Within optB88-vdW, MgSnIn4Se8 [R3m] is found to have a density of states within about 0.4 eV of the Fermi level of 0.218 states/eV per atom.
TiCu2Al [Fm-3m] was studied in DFT-LDA, where its density of states within about 0.4 eV of the Fermi level equals 0.435 states/eV per atom.
A neutral Sr vacancy (V_Sr) (16-fold site) in SrPd2Ga [R-3m] (48-atom cell) was studied in r2SCAN-L, where its density of states within about 0.4 eV of the Fermi level equals 0.408 states/eV per atom.
Within DFT (PBEsol), a neutral N vacancy (next to 4 Hf and 2 Nb) in HfNbN2 [Pbcm] (32-atom cell) is found to have a density of states within about 0.4 eV of the Fermi level of 0.328 states/eV per atom.